Computed values

- platinum titanium niobium sulfide PtTiNb2S8 (P3m1), +2.4% (0001) biaxial strain, out-of-plane dimension fixed: HSE06+D3(BJ) density of states within about 0.4 eV of the Fermi level 0.316 states/eV per atom, energy relative to the unstrained cell 14.23 meV/atom, mean in-plane stress, positive in tension 4.987 GPa
- Zr3Sn (Pm-3m): HSE06 hybrid DFT density of states within about 0.4 eV of the Fermi level 0.910 states/eV per atom, highest zone-centre vibration of the computed cell 191.7 cm⁻¹
- Mg6Zn3Cd (Cm): HSEsol density of states within about 0.4 eV of the Fermi level 0.274 states/eV per atom
- tantalum zirconium silicide TaZrSi (I4/mmm): DFT (PBEsol) (remark: doubtful: it relaxed to a cell whose proportions differ from the given one's by over 8%) density of states within about 0.4 eV of the Fermi level 0.598 states/eV per atom, highest zone-centre vibration of the computed cell 396.7 cm⁻¹
- intermetallic SrCu5 (F-43m): HSE06 hybrid DFT density of states within about 0.4 eV of the Fermi level 0.418 states/eV per atom, highest zone-centre vibration of the computed cell 229.8 cm⁻¹
- CrIrAu2 (P4/mmm): HSE06 hybrid DFT density of states within about 0.4 eV of the Fermi level 0.536 states/eV per atom, spin polarisation near the Fermi level 43.71 %, largest spin moment on one atom 3.753 μB
- Ga4AlN4Sb (Imm2): r2SCAN+SOC density of states within about 0.4 eV of the Fermi level 0.123 states/eV per atom
- V2TiReS8 (Pmm2): rVV10 density of states within about 0.4 eV of the Fermi level 0.287 states/eV per atom, spin polarisation near the Fermi level 34.26 %, shear modulus (Hill average) 28.57 GPa, Young's modulus (Hill average) 72.74 GPa, largest spin moment on one atom 0.797 μB, Poisson's ratio (Hill average) 0.273
- NbSeS4 (C2/c): LDA+SOC density of states within about 0.4 eV of the Fermi level 0.337 states/eV per atom
- Sc2NO (C2/m): SCAN density of states within about 0.4 eV of the Fermi level 0.270 states/eV per atom
- HfSnTe3S (P-1): rev-vdW-DF2 density of states within about 0.4 eV of the Fermi level 0.409 states/eV per atom
- palladium oxide Pd3O8 (R-3), using the Ni3O8 cell parameters: HSE06 hybrid DFT density of states within about 0.4 eV of the Fermi level 0.314 states/eV per atom